{"formula": "a bilayer of PtSSe (Se-Pt-S from the bottom) on H-MoTe2 in AbA BcA stacking", "case": "sites lettered from the bottom, anions in capitals, strained to a common lattice", "xc": "DFT-LDA", "remark": "not checked against measurements", "perpendicular distance between facing atomic planes of neighbouring layers [Å]": 3.034, "electrostatic potential difference (vacuum above minus vacuum below) [mV]": -964.2, "wavenumber of the rigid-layer shear mode [cm-1]": 20.0, "rigid-layer breathing mode frequency [cm-1]": 26.6}
{"formula": "antiparallel-stacked GaTe bilayer (GaSe structure) in AbbA/CbbC stacking", "case": "stacking listed bottom to top, anions in uppercase", "xc": "r²SCAN+rVV10", "perpendicular distance between facing atomic planes of neighbouring layers [Å]": 3.537, "wavenumber of the rigid-layer shear mode [cm-1]": 12.0, "rigid-layer breathing mode frequency [cm-1]": 19.6}